DFT results

r2SCAN meta-GGA run on Ti2CoIr in P4/mmm finished: 11 component of the elastic stiffness tensor in Voigt notation = 346 GPa, 12 component of the elastic stiffness tensor in Voigt notation = 118 GPa, 13 component of the elastic stiffness tensor in Voigt notation = 146 GPa, 33 component of the elastic stiffness tensor in Voigt notation = 320 GPa, 44 component of the elastic stiffness tensor in Voigt notation = 105 GPa, 66 component of the elastic stiffness tensor in Voigt notation = 98.6 GPa